[PET-OMAD-S (machine-learned potential)] TaRu2Al (P4/mmm, no. 123): lowest Γ-point phonon frequency excluding acoustic modes (imaginary reported as negative) = 144.0 cm-1
[PBEsol] HgZn2SeTe2 (Imm2): lowest Γ-point phonon frequency excluding acoustic modes (imaginary reported as negative) = 28.79 cm-1
[PBEsol] HfWC (P3m1, no. 156): lowest Γ-point phonon frequency excluding acoustic modes (imaginary reported as negative) = 118.4 cm-1
[MACE-MPA-0 (machine-learned potential)] CoCu2 (Fm-3m, no. 225): lowest Γ-point phonon frequency excluding acoustic modes (imaginary reported as negative) = 152.2 cm-1
[PBE] AlBAsSb (R3m, no. 160): lowest Γ-point phonon frequency excluding acoustic modes (imaginary reported as negative) = 63.73 cm-1
[MACE-MPA-0 (machine-learned potential)] Ge2BiSbTe5 (Cm): lowest Γ-point phonon frequency excluding acoustic modes (imaginary reported as negative) = -73.64 cm-1
[PBEsol] MgCdZn2O4 (Amm2, no. 38): lowest Γ-point phonon frequency excluding acoustic modes (imaginary reported as negative) = 49.13 cm-1
[PBEsol] ZrTiSi2 (Pmc21): lowest Γ-point phonon frequency excluding acoustic modes (imaginary reported as negative) = 144.4 cm-1
[SevenNet-l3i5 (machine-learned potential)] Al2B2As3Sb (Cm, no. 8): lowest Γ-point phonon frequency excluding acoustic modes (imaginary reported as negative) = 66.78 cm-1
[PBE] ordered Hf0.5Ti0.5N (P4/nmm, no. 129): lowest Γ-point phonon frequency excluding acoustic modes (imaginary reported as negative) = 114.4 cm-1
[PBE+D3(BJ)] BiSbI6 (R3): lowest Γ-point phonon frequency excluding acoustic modes (imaginary reported as negative) = 36.92 cm-1
[SevenNet-0 (machine-learned potential)] Co2AgCu (Cm, no. 8) (remark: doubtful: it relaxed to a cell whose proportions differ from the given one's by over 8%): lowest Γ-point phonon frequency excluding acoustic modes (imaginary reported as negative) = 83.63 cm-1
[EAM (force field)] Fe2PtNi (Pmmm, no. 47): lowest Γ-point phonon frequency excluding acoustic modes (imaginary reported as negative) = 92.75 cm-1
[PET-OMat-S (machine-learned potential)] TaNbAsP (Imm2, no. 44): lowest Γ-point phonon frequency excluding acoustic modes (imaginary reported as negative) = 134.8 cm-1
[EAM (force field)] Ti2AgCu (P4mm, no. 99) (remark: doubtful: it relaxed to a cell whose proportions differ from the given one's by over 8%): lowest Γ-point phonon frequency excluding acoustic modes (imaginary reported as negative) = 128.7 cm-1
[MACE-MPA-0 (machine-learned potential)] HoScSb2 (R-3m): lowest Γ-point phonon frequency excluding acoustic modes (imaginary reported as negative) = 99.86 cm-1
[PET-MAD-S 1.6 (machine-learned potential)] HgZnSeTe (R3m, no. 160): lowest Γ-point phonon frequency excluding acoustic modes (imaginary reported as negative) = 30.84 cm-1
[PET-OMat-S (machine-learned potential)] TiPdSi2 (Pmn21): lowest Γ-point phonon frequency excluding acoustic modes (imaginary reported as negative) = 100.2 cm-1
[PET-OMat-S (machine-learned potential)] IrCoSi2 (P21): lowest Γ-point phonon frequency excluding acoustic modes (imaginary reported as negative) = 87.55 cm-1
[PET-OMat-S (machine-learned potential)] V2MnCoSb2 (R3m, no. 160): lowest Γ-point phonon frequency excluding acoustic modes (imaginary reported as negative) = 110.0 cm-1
[PET-OMat-S (machine-learned potential)] MoGeSi (I4mm, no. 107): lowest Γ-point phonon frequency excluding acoustic modes (imaginary reported as negative) = 186.6 cm-1
[PBEsol] ordered Hg0.5Zn0.5S (P3m1, no. 156): lowest Γ-point phonon frequency excluding acoustic modes (imaginary reported as negative) = 36.81 cm-1
[MACE-MPA-0 (machine-learned potential)] SnGeSeTe (R3m, no. 160): lowest Γ-point phonon frequency excluding acoustic modes (imaginary reported as negative) = 58.63 cm-1
[PET-OMAD-S (machine-learned potential)] YSc5N6 (C2/m, no. 12): lowest Γ-point phonon frequency excluding acoustic modes (imaginary reported as negative) = 164.6 cm-1
[PET-OMat-S (machine-learned potential)] CoNiB2 (Amm2, no. 38): lowest Γ-point phonon frequency excluding acoustic modes (imaginary reported as negative) = 226.6 cm-1
[PBEsol] PtNiGeSi (P4mm, no. 99): lowest Γ-point phonon frequency excluding acoustic modes (imaginary reported as negative) = 126.8 cm-1
[PET-OMat-S+D3(BJ) (machine-learned potential)] SnSi2Ge3 (Imm2, no. 44): lowest Γ-point phonon frequency excluding acoustic modes (imaginary reported as negative) = 63.74 cm-1
[PET-OMat-S (machine-learned potential)] NiAgIn3 (P3m1, no. 156): lowest Γ-point phonon frequency excluding acoustic modes (imaginary reported as negative) = 67.93 cm-1
[MACE-MPA-0 (machine-learned potential)] YScInN3 (Imm2): lowest Γ-point phonon frequency excluding acoustic modes (imaginary reported as negative) = 118.5 cm-1
[PET-MAD-S 1.6+D3(BJ) (machine-learned potential)] InGa2As2Sb (P3m1, no. 156): lowest Γ-point phonon frequency excluding acoustic modes (imaginary reported as negative) = 38.04 cm-1
[MACE-MPA-0 (machine-learned potential)] Ti2Ni2GeSi (P21/m): lowest Γ-point phonon frequency excluding acoustic modes (imaginary reported as negative) = 101.1 cm-1
[SevenNet-0 (machine-learned potential)] TiSnS4 (Imma, no. 74): lowest Γ-point phonon frequency excluding acoustic modes (imaginary reported as negative) = 48.51 cm-1